Calculated properties

* AuGaGeSe4 (I-4), +6.75% shear strain between [001] and [100]: HSE06@PBE computed electronic band gap 1.13 eV
* AlBNP (P-6m2): HSE06@PBE computed electronic band gap 1.20 eV